DFT results

triclinic Ti11Ba4O26 (space group P1) | r2SCAN+rVV10 | bulk modulus: 133 GPa
Sc2Se (space group P4/nmm) | r²SCAN | bulk modulus: 81 GPa
orthorhombic Ga2MoWB2 (space group Pmmn) | r²SCAN | bulk modulus: 236 GPa
hexagonal GaAuMg (space group P-62m) | r²SCAN | bulk modulus: 88 GPa
Rb2MgBr4 (space group I4/mmm) | r2SCAN+rVV10 | bulk modulus: 21 GPa
orthorhombic K3PO4 (space group Pnma) | r²SCAN | bulk modulus: 43 GPa
orthorhombic Ir8Sr3Ge7Si (space group Amm2) | r²SCAN | bulk modulus: 104 GPa
Zn2SnSiP4 (space group I-4) | r²SCAN | bulk modulus: 82 GPa
tetragonal Ni4YSb2 (space group I4/mcm) | r²SCAN | bulk modulus: 142 GPa
CdIn4As4Te (space group C2/m) | r2SCAN+rVV10 | bulk modulus: 51 GPa
rhombohedral W2Sc2C3N (space group R-3m) | r²SCAN | bulk modulus: 286 GPa
trigonal BiAgS2 (space group P3_121) | r2SCAN+rVV10 | bulk modulus: 37 GPa
triclinic Li5Ag3Be4F16·4H2O (space group P1) | r²SCAN | bulk modulus: 25 GPa
beta-CrPO4 (space group Cmcm) | r²SCAN | bulk modulus: 134 GPa
cubic AuMgLi (space group F-43m) | r²SCAN | bulk modulus: 45 GPa
orthorhombic AlGaN2 (space group Pmc2_1) | r2SCAN+rVV10 | bulk modulus: 207 GPa